Computed values

With r2SCAN+rVV10, we obtain for the reaction La-O + HF → La-F + H-O of one molecule with one La-O bond in vitreous La2O3 (one typical reaction site, bond length 2.46 Å, first shell of the attacked La: 7 O, of the leaving O: 4 La at 104°, 106° and 135° to the bond) (remark: a learned potential made the glass; other bonds change too; the molecule falls apart with no barrier) a zero-point energy correction to the reaction energy (relative to the free gas and the empty glass) of 0.11 eV.
Calculations on the etch step (*Si)2(*SiH)SiF + HF(g) + HF(g) → (*Si)2SiF2 + *SiH2 + HF(g) (HF breaking the Si-Si dimer bond, with a second HF as the proton's relay) on mono-H-terminated Si(100)-(2×1) (one H bonded to each dimer atom) (1.18 nm^2 surface supercell) with r2SCAN+rVV10 (remark: other bonds change too; the product probably lies well above its usual form) yield a zero-point contribution to the reaction energy with reactants and products both at infinite separation of -0.03 eV.
With r2SCAN+rVV10, we obtain for the etch step *CoI + *I → CoI2(g) (the Co is an adatom, and takes I from the terrace) on Co(0001) with 1.2 I/nm² on the terrace (0.84 nm^2 surface supercell) (remark: the open-shell product is less sure) a ZPE correction to the reaction energy with products fully separated of -0.02 eV.
Calculations on the reaction MoO2Cl2 → MoOCl2* + O* (dissociative adsorption) on adsorbate-free Al(111) (periodic surface cell, 1.10 nm²) with r2SCAN+rVV10 (remark: other bonds change too) yield a zero-point energy correction to the reaction energy from the separated reactants to the product of 0.03 eV.
Calculations on the reaction SiH2Cl* → SiHCl* + H* (decomposition of an adsorbed fragment; the group's H moves to a surface Si atom that is three or more bonds from its site, and its Si atom bonds to a surface Si atom that is two bonds from its site) at the two atoms of one dimer (Si-SiH2Cl and Si-Cl) on otherwise clean Si(001)-2×1, with one C atom just under the site (2.36 nm² cell) with r2SCAN+rVV10 (remark: other bonds change too) yield a zero-point correction to ΔE_rxn of 0.01 eV.
Calculations on the reaction SiH2CH3* → SiH2* + CH3* (decomposition of an adsorbed fragment; the group's CH3 moves to a surface Ge atom that is two bonds from its site, and its Si atom bonds to a surface Ge atom that is two bonds from its site) at the two atoms of one dimer (Ge-SiH2CH3 and Ge-H) on otherwise clean Si(001)-2×1, with its top layer of Ge (2.36 nm² cell) with r2SCAN+rVV10 (remark: a state with two lone dangling bonds may have a lower, spin-polarized form) yield a zero-point correction to ΔE_rxn of -0.01 eV.
Calculations on the reaction N-H* + N-GaMe2* → (N)2GaMe* + CH4 (later ligand exchange; following N-H* + GaMe3 → N-GaMe2* + CH4; the grafted Ga is bonded to one N and one NH2 of the surface) on NH2- and H-covered GaN(10-10), each outermost Ga bearing one NH2 and each outermost N one H (periodic surface cell, 0.99 nm²) with r2SCAN+rVV10 (remark: other bonds change too) yield a change in the reaction energy on including ZPE, with the products fully separated of -0.09 eV.
With r2SCAN+rVV10, we obtain for the reaction In-O + H2O → In-OH + H-O of one molecule with one In-O bond in vitreous InGaZnO4 (at one 2.1 Å bond picked for a low product, with the attacked In bonded to 5 O, and the leaving O to 2 In and 2 Zn at angles of 101°, 119° and 128° to the bond) (remark: a learned potential made the glass; other bonds change too; the molecule falls apart with no barrier; the attacked bond doesn't fully break) a zero-point energy correction to the reaction energy (relative to the free gas and the empty glass) of 0.14 eV.
Calculations on the etch step *ReF2 + *F → ReF3(g) (the Re is an adatom, and takes F from the terrace) on Re(0001) with 3.8 F/nm² on the terrace (1.05 nm^2 surface supercell) with r2SCAN+rVV10 (remark: the open-shell product is less sure) yield a ZPE correction to the reaction energy with products fully separated of -0.02 eV.
With r2SCAN+rVV10, we obtain for the reaction GeH4(g) + H* → GeH3* + H2(g) (exchange with a surface group; the molecule's Ge atom gives one of its own H atoms to the leaving group, and takes the surface's) at a surface Si atom on Si(001)-(2×1)-H surface, one P atom located just below the surface reaction site (periodic surface cell, 2.36 nm²) (remark: other bonds change too; the product isn't quite the equation's) a ΔE_ZPE of the overall reaction, from separated reactants to separated products of -0.17 eV.
With r2SCAN+rVV10, we obtain for the reaction Si-O + H2O → Si-OH + H-O of one molecule with one Si-O bond in bond-switching model of amorphous SiO2 at normal density (single typical site: bond length 1.61 Å, Si under attack with 4 O neighbors, departing O with 2 Si neighbors and a bond angle of 166°) (remark: the glass is a bond-switching model; other bonds change too; the attacked bond doesn't fully break) a zero-point energy correction to the reaction energy (relative to the free gas and the empty glass) of 0.13 eV.
Calculations on the reaction InMe3 → InMe2* + Me* (dissociative adsorption) on adsorbate-free Ru(0001) (periodic surface cell, 1.01 nm²) with r2SCAN+rVV10 yield a zero-point energy correction to the reaction energy from the separated reactants to the product of -0.05 eV.
With r2SCAN+rVV10, we obtain for the reaction H2O(g) → OH* + H* (dissociative adsorption; OH goes to the Al atom and H to the N atom) at two bonded surface atoms (bare Al and bare N) on AlN(10-10) surface without adsorbates (periodic surface cell, 1.23 nm²) a zero-point energy correction to the reaction energy from the separated reactants to the product of 0.10 eV.
Calculations on the reaction H* + H* → H2(g) (recombinative desorption) at the two atoms of one dimer (Si-H and Si-H) on Si(001)-(2×1)-H surface, one As atom located just below the surface reaction site (periodic surface cell, 2.36 nm²) with r2SCAN+rVV10 (remark: its electronic state is in doubt) yield a change in the reaction energy on including ZPE, with the products fully separated of -0.16 eV.
Calculations on the reaction Zn-O + H2O → Zn-OH + H-O of one molecule with one Zn-O bond in vitreous Zn2SiO4 (at one 1.88 Å bond selected for a low transition-state energy, attacked Zn coordinated by 5 O, leaving O by 1 Si and 1 Zn, Zn–O–Si angle 145°) with r2SCAN+rVV10 (remark: a learned potential made the glass; other bonds change too; the molecule falls apart with no barrier; includes a lasting rearrangement of the glass; includes a settling of the glass itself) yield a zero-point energy correction to the reaction energy (relative to the free gas and the empty glass) of 0.11 eV.
With r2SCAN+rVV10, we obtain for the reaction In-O + HF → In-F + H-O of one molecule with one In-O bond in amorphous In2O3 (at one 2.05 Å bond picked for a low product, with the attacked In bonded to 5 O, and the leaving O to 3 In at angles of 100° and 141° to the bond) (remark: a learned potential made the glass; other bonds change too; the molecule falls apart with no barrier; the attacked bond doesn't fully break) a zero-point energy correction to the reaction energy (relative to the free gas and the empty glass) of 0.09 eV.
Calculations on the reaction Si-N + H2O → Si-OH + H-N of one molecule with one Si-N bond in vitreous Hf2Si2O5N2 (cleavage of one typical 1.7 Å bond between the attacked Si (bonded to 2 O, 2 N) and N (bonded to 3 Si, at 122° and 123° to the cleaved bond)) with r2SCAN+rVV10 (remark: a learned potential made the glass; other bonds change too; the attacked bond doesn't fully break) yield a zero-point energy correction to the reaction energy (relative to the free gas and the empty glass) of 0.12 eV.
With r2SCAN+rVV10, we obtain for the etch step HBr(g) → Br (on 3 Ta) + H (on 3 Ta) (HBr breaking its H-Br bond) on adsorbate-free Ta(110) (1.23 nm^2 surface supercell) a zero-point energy correction to the reaction energy, from separated reactants to product of 0.05 eV.
Calculations on the etch step (*N)2SiF2 + HF(g) → (*N)SiF3 + *NH (HF breaking the Si-N back bond; once the site has reacted with 1 HF; the site also has a dative bond to *NH) on amorphous Si3N4 with 4.3 NH2 and 4.3 NH per nm² (at the Si that starts bonded to F at 1.64, F at 1.68, N at 1.86, N at 1.96 and N at 1.97 Å, whose 1.86 Å bond breaks, 1.16 nm² cell) with r2SCAN+rVV10 (remark: its edge-sharing tetrahedra may be unusually reactive; one patch of a glass that a learned potential made; one site of one small amorphous model; the surface is metastable, as it has a lower form) yield a ZPE correction to the reaction energy (separated reactants → product) of 0.21 eV.
With r2SCAN+rVV10, we obtain for the etch step (*Ge)2(*GeBr)GeBr → (*Ge)2GeBr2 + *Ge (Br moving from its neighbour; once the site has reacted with 1 Br2) on bare Ge(100), with buckled dimers (p(2×2)) (1.28 nm² cell) (remark: other bonds change too; the product isn't quite the equation's) a zero-point correction to the reaction energy of -0.01 eV.
Calculations on the etch step *AlF3 + *O + HF(g) + HF(g) → *AlF3-F + *O-H + HF(g) (HF splitting its H-F bond over AlF3 and O, with a second HF as the proton's relay) on fluorinated α-Al2O3(1-102), with 8.2 terminal F and 8.2 bridging F per nm² (1.22 nm² cell) with r2SCAN+rVV10 (remark: the surface is metastable, as it has a lower form) yield a zero-point contribution to the reaction energy with reactants and products both at infinite separation of 0.15 eV.
With r2SCAN+rVV10, we obtain for the ligand transfer O* + SO2Cl2 → O-SO2Cl* + Cl*, which hands Cl to a top Hf atom (originally bonded to 6 O) on clean m-HfO2(-111) (1.31 nm^2 surface supercell) (remark: the ligand ends on another atom) a zero-point energy correction to the reaction energy, from separated reactants to product of 0.07 eV.
Calculations on the etch step *AlCl + *Cl → AlCl2(g) (the Al is an adatom, and takes Cl from the terrace) on RuAl(110) bearing 1.0 Cl per nm² on the terrace (1.00 nm^2 surface supercell) with r2SCAN+rVV10 (remark: r2SCAN+rVV10's magnetism here may be an artefact; the open-shell product is less sure) yield a ZPE correction to the reaction energy with products fully separated of -0.04 eV.
Calculations on the etch step *MoI3 + *I → MoI4(g) (the Mo is an adatom, and takes I from the terrace) on Mo(110) with 3.6 I/nm² on the terrace (1.12 nm^2 surface supercell) with r2SCAN+rVV10 (remark: the open-shell product is less sure) yield a ZPE correction to the reaction energy with products fully separated of -0.03 eV.
With r2SCAN+rVV10, we obtain for the etch step *TiF2 + HCl(g) → *TiF2-Cl + H (on 1 O) (HCl splitting its H-Cl bond) on rutile TiO2(110) after surface fluorination to a terminal F coverage of 5.2/nm² and a bridging F coverage of 5.2/nm² (starting coordination of one Ti at the site: 4 O at 1.86, 1.90, 1.90, 2.02 Å + 2 F at 1.97, 1.97 Å, A_cell = 1.15 nm²) (remark: a surface atom is also pulled from its site; sensitive to the slab's thickness; the surface is metastable, as it has a lower form) a zero-point energy correction to the reaction energy, from separated reactants to product of 0.17 eV.
Calculations on the reaction Cl* + H* → HCl(g) (recombinative desorption) at the two atoms of one dimer (Si-Cl and Si-H) on otherwise H-covered Si0.75Ge0.25(001)-2×1 (2.41 nm² cell) with r2SCAN+rVV10 (remark: one random arrangement of the alloy) yield a change in the reaction energy on including ZPE, with the products fully separated of -0.08 eV.